According to DFT (r2SCAN), interstitial F at the coincidence interface of tetragonal MoSi2(110) with TiN(001) (most stable site, one solute atom per 1.06 nm², matched at 6:12 surface cells, rotated by 1.7°, TiN strained by 2.7% and -3.8%) (remark: an idealized interface, with no sites tried inside the TiN) has a minimum F-Si distance from the solute of 1.71 Å, a minimum F-Ti distance from the solute of 1.95 Å, a minimum F-Mo distance from the solute of 2.21 Å, a QTAIM charge of the F solute of -0.92 e and an atomic volume of the F solute (Voronoi) of 10.8 Å3.